Simulation summary

crystal  symmetry  functional  remark  formation energy [eV per atom]
ScTeSe  Cm  AM05  doubtful: it includes the strain energy of another functional's geometry  -1.2